Compound & System & Method & Remark & Result \\
\hline
diamond (C) & Ir substitutional (IrC), defects of charge +1 at 1 × 10²⁰ cm⁻³, no scattering by free electrons or holes & r2SCAN + T-matrix and Boltzmann transport & this method missed its lab check on dopants that give free carriers & mean inverse phonon lifetime at 4 THz from the defect mass difference alone 31 ns⁻¹; mean inverse phonon lifetime at 6 THz from the defect mass difference alone 1600 ns⁻¹; mean inverse phonon lifetime at 8 THz from the defect mass difference alone 220 ns⁻¹; mean inverse phonon lifetime at 12 THz from the defect mass difference alone 73 ns⁻¹; mean inverse phonon lifetime at 16 THz from the defect mass difference alone 54 ns⁻¹; mean inverse phonon lifetime at 24 THz from the defect mass difference alone 76 ns⁻¹ \\
tetragonal (P42/nmc) Hf0.5Zr0.5O2 with Ca on 3.12% of the cation sites and compensating vacancies on 1.56% of the O sites & clamped to the polar phase's (001) plane at -1% biaxial strain, in its own lowest orientation, one quasi-random Zr16Hf15CaO63 cell & r2SCAN+rVV10 & - & average Bader charge of Ca 1.58 e; average Bader charge of Hf 2.73 e; average Bader charge of Zr 2.70 e; average Bader charge of O -1.36 e \\
Mg/Zr co-substituted wurtzite GaN with cation-site fractions of 4.17% Mg and 4.17% Zr & fully relaxed, single Ga44Mg2Zr2N48 SQS, single domain & DFT (LDA) & not checked against measurements & stress-form piezoelectric constant (e33) 1.00 C/m²; stress-form piezoelectric constant (e31) -0.49 C/m²; stress-form piezoelectric constant (e15) -0.33 C/m²; piezoelectric modulus e31,f of a laterally clamped film -0.79 C/m² \\
clean TiN (100) facet & MoO2Cl2 adsorbed on a full inhibitor layer of 1-hexyne (bound by BuCCH → C6H9* + ½ H2; 5.6 per nm²), surface cell area 1.78 nm² & transition-state theory on r2SCAN+rVV10 & not checked against measurements; with estimated vibrations & lg(k_des/s⁻¹), molecular desorption, T = 250 °C 12.8 \\
H2* + F* → HF* + H* on the Si-terminated IrSi(011) surface (b < a < c) & - & RPBE//rev-vdW-DF2 & not checked against measurements & ΔEr (each adsorbed species calculated separately) 1.04 eV \\
gas-phase reaction Al(CH3CH(CH2)CH3)2Cp → Al(CH3CH(CH2)CH3)2 + Cp & - & r2SCAN-D4//PBE0-D3(BJ) & not checked against measurements & ΔrH(298 K) 322.2 kJ mol⁻¹ \\
β-Si3N4 & Li atom occupying a Si lattice site (LiSi) & DD-RSH-CAM & the carriers may be the host's own; a charge may not be stable & highest stable charge q 3 e \\
neutral H-loss channel leading to rearranged Al(OH2)⁻ in gas-phase DEA to AlH(OH2) & - & PBE0-D3(BJ)//ωB97X-D3(BJ) & not checked against measurements; a structure keeps a stray imaginary mode & thermodynamic threshold (T = 0 K) 0.26 eV \\